Simulation summary

Task: estimate the DD-RSH-CAM result for manganese incorporated on the tantalum sublattice (MnTa) in Ta3N5 (tantalum(V) nitride) (space group Cmcm, No. 63) (on the 8f site with 6 N neighbours at a mean 2.09 Å).
Answer: distance from the Mn atom to its nearest neighbour, N (charge +2) 1.88 Å, displacement of the Mn atom from the lattice site (charge +2) 0.19 Å, distance from the Mn atom to its nearest neighbour, N (charge +1) 1.91 Å, displacement of the Mn atom from the lattice site (charge +1) 0.18 Å, distance from the Mn atom to its nearest neighbour, N (charge -1) 2.01 Å and displacement of the Mn atom from the lattice site (charge -1) 0.10 Å

Q: What does r2SCAN ΔSCF give for an O atom (neighbours Ga at 1.82 Å (which has 4 O), Zn at 1.90 Å (3 O), Zn at 1.95 Å (4 O); 3.13 Å from the defect) at an O vacancy (charge 0; the missing O was bonded to 3 Zn; nearest metals Zn at 1.6 Å, Zn at 1.7 Å, Zn at 2.1 Å, Zn at 3.0 Å and Zn at 3.0 Å) in amorphous In-Ga-Zn oxide (In:Ga:Zn = 1:1:4) (remark: not checked against measurements; a learned potential made the glass)?
A: The core-level O 1s binding-energy shift (relative to its element's mean in the defect-free film) is -0.15 eV.

Task: estimate the r2SCAN+rVV10 result for the reaction NH3(g) → N(surface) + 3/2 H2(g) on N-covered Nb(110) at a coverage of 4.3 N atoms/nm², starting from the clean surface (0.92 nm² cell) (remark: this method missed its lab check).
Answer: mean reaction energy (from zero up to this coverage) -2.08 eV

Q: What does ωB97M-V with measured sublimation enthalpies give for Co(CH2CHCH2)(CO)3(g) + 3 O3(g) → Co(s) + 6 CO2(g) + (5/2) H2(g) (remark: this method missed its lab check)?
A: The reaction enthalpy at 298 K is -26.84 eV.